Simulation summary

La2NiSnO6 in P4/mmm
functional: HSEsol
largest spin moment on one atom: 1.709 μB

NiRhCr<sub>5</sub>V in Pmm2
functional: PET-OMat-S (machine-learned potential)
energy of formation: 0.01 eV/atom

Ni<sub>2</sub>Rh<sub>3</sub>Ba in P6/mmm
functional: DFT-r2SCAN
elastic constant C33: 249.4 GPa
elastic constant C44: 69.42 GPa
Poisson's ratio (Hill average): 0.318
longitudinal speed of sound in a polycrystal: 4.906 km/s
transverse speed of sound in a polycrystal: 2.537 km/s
elastic Debye temperature: 330.6 K

MnLiK<sub>2</sub>H<sub>6</sub> in P-3m1
functional: DFT (LDA)
lowest optical phonon at the zone centre (negative if imaginary): 84.40 cm⁻¹

NiPt<sub>2</sub>Zr<sub>3</sub>Si<sub>3</sub> in Imm2, on the lattice of Ti3Pt2NiSi3
functional: DFT-PBEsol
mean electron mass: 0.90 m_e

TlY<sub>2</sub>CsTe<sub>4</sub> in P-6m2
functional: DFT-HSE06
volume: 37.1 Å³/atom

AlMnRuZr in F-43m
functional: DFT (LDA)
energy of formation: -0.39 eV/atom

TiZr<sub>2</sub>CN<sub>2</sub> in P3m1
functional: DFT-HSE06
remark: doubtful: it includes the strain energy of another functional's geometry
energy of formation: -1.59 eV/atom